Simulation summary

Within r2SCAN+rVV10, a-Al₂₁.₈Ge₁₅.₂O₆₃ (remark: a learned potential made the glass; this method failed its lab check; its conductivities tend to be low) is found to have an Allen–Feldman (AF) thermal conductivity at T = 300 K of 0.970 W/(m K) and a D_th at 300 K of 0.415 mm²/s. a-GeAsTe (atomic ratio Ge:As:Te = 14:31:55) was studied in r2SCAN with HSE06's shift (remark: a learned potential made the glass; this method failed a lab check: Tauc gap, between like materials), where its calculated Tauc band gap equals 0.674 eV. a-BN:H (46 at.% B, 46 at.% N and 8 at.% H, density 2.975 g/cm³) was studied in r2SCAN+rVV10 (remark: a learned potential made the glass; the glass is under strong stress; this method failed its lab check; its conductivities tend to be low), where its Allen–Feldman thermal conductivity κ_AF at T = 100 K equals 0.476 W/(m K), its Allen–Feldman thermal conductivity κ_AF at T = 150 K equals 0.894 W/(m K), its Allen–Feldman thermal conductivity κ_AF at T = 200 K equals 1.32 W/(m K), its Allen–Feldman thermal conductivity κ_AF at T = 250 K equals 1.71 W/(m K), its Allen–Feldman thermal conductivity κ_AF at T = 400 K equals 2.56 W/(m K) and its Allen–Feldman thermal conductivity κ_AF at T = 500 K equals 2.90 W/(m K). Within r²SCAN, a-Zr₅WN₄ (remark: a learned potential made the glass; some cells are partly ordered; this method failed its lab check) is found to have a total thermal conductivity κ_tot at 100 K of 1.20 W/(m K), a total thermal conductivity κ_tot at 150 K of 1.70 W/(m K), a total thermal conductivity κ_tot at 200 K of 2.16 W/(m K), a total thermal conductivity κ_tot at 250 K of 2.60 W/(m K), a total thermal conductivity κ_tot at 400 K of 3.92 W/(m K) and a total thermal conductivity κ_tot at 500 K of 4.82 W/(m K). a-Hf–La–Si–O–N (20.3 at.% Hf, 15.8 at.% La, 4.5 at.% Si, 31.5 at.% O and 27.9 at.% N) was studied in r2SCAN+rVV10 (remark: a learned potential made the glass), where its specific heat capacity in the harmonic approximation at 500 K equals 0.327 J g⁻¹ K⁻¹ and its specific heat capacity in the harmonic approximation at 600 K equals 0.337 J g⁻¹ K⁻¹. a-Zr₁₈.₉Bi₁₁.₃Pb₇.₅O₆₂.₃ was studied in r2SCAN+rVV10 (remark: a learned potential made the glass), where its specific heat capacity in the harmonic approximation at 500 K equals 0.345 J g⁻¹ K⁻¹ and its specific heat capacity in the harmonic approximation at 600 K equals 0.353 J g⁻¹ K⁻¹. Within r²SCAN, amorphous B38Y34Si28 oxynitride with 42% N (remark: a learned potential made the glass) is found to have a low-frequency dielectric constant of 11.219. Within r2SCAN+rVV10, a-Hf₁₉.₆Si₈.₉Al₅.₈O₆₅.₇ (remark: a learned potential made the glass) is found to have a material density of 6.585 g/cc, a Young's modulus E of 118.516 GPa, a mean coordination of the cations of 5.359, an average bond length of 1.968 angstrom and a ΔE_f of -3.412 eV atom⁻¹. Within r2SCAN+rVV10, a-Hf₂₅Ti₈.₃O₆₆.₇ (remark: a learned potential made the glass) is found to have a specific heat capacity in the harmonic approximation at 100 K of 0.128 J g⁻¹ K⁻¹, a specific heat capacity in the harmonic approximation at 150 K of 0.194 J g⁻¹ K⁻¹, a specific heat capacity in the harmonic approximation at 200 K of 0.246 J g⁻¹ K⁻¹, a specific heat capacity in the harmonic approximation at 250 K of 0.286 J g⁻¹ K⁻¹, a specific heat capacity in the harmonic approximation at 300 K of 0.315 J g⁻¹ K⁻¹ and a specific heat capacity in the harmonic approximation at 400 K of 0.352 J g⁻¹ K⁻¹. a-Zn₂₉.₃Sn₁₃.₈O₅₆.₉ was studied in r²SCAN (remark: a learned potential made the glass), where its low-frequency dielectric constant equals 15.517. a-Ti₂₇.₇Si₅.₇O₆₆.₇ was studied in r2SCAN+rVV10 (remark: a learned potential made the glass), where its material density equals 3.569 g/cc, its Young's modulus E equals 113.609 GPa, its mean coordination of the cations equals 5.282, its average bond length equals 1.900 angstrom and its ΔE_f equals -3.213 eV atom⁻¹. a-GeTeSe (atomic ratio Ge:Te:Se = 17:28:55) was studied in r2SCAN+rVV10 (remark: a learned potential made the glass), where its mean Born effective charge of germanium equals 2.55 e, its mean Born effective charge of selenium equals -1.13 e and its mean Born effective charge of tellurium equals 0.65 e. a-Si–Y–O–N (36.3 at.% Si, 2.3 at.% Y, 31.9 at.% O and 29.5 at.% N) was studied in r2SCAN+rVV10 (remark: a learned potential made the glass; this method failed its lab check; its conductivities tend to be low), where its Allen–Feldman thermal conductivity κ_AF at T = 600 K equals 1.32 W/(m K). Within HSE06, Pt on Si's site in amorphous Si3N4 (remark: this method missed its lab check in oxides; a learned potential made the glass; only 3 of 6 sites gave a value) is found to have a 1σ site-to-site variation in the vertical trap level above E_V, charge state change +1 to 0 of 0.86 eV and a 1σ site-to-site variation in the vertical trap level above E_V, charge state change -1 to 0 of 0.21 eV. a-Ta₂₁.₄Y₅.₂Ti₂.₅Si₁.₅O₆₉.₄ was studied in r2SCAN with HSE06's shift (remark: a learned potential made the glass), where its calculated Tauc band gap equals 4.635 eV and its real part of the refractive index at 633 nm equals 2.058. Within r2SCAN+rVV10, a-Hf₂₆.₅La₆.₂Si₁.₇O₆₅.₆ (remark: a learned potential made the glass; this method failed its lab check; its conductivities tend to be low) is found to have an Allen–Feldman (AF) thermal conductivity at T = 300 K of 0.806 W/(m K) and a D_th at 300 K of 0.328 mm²/s.